Simulation summary

Task: estimate the r2SCAN+U result for Na2CrSiO4(CO3) in P21/m.
Answer: total magnetic moment per atom 0.17 μ_B/atom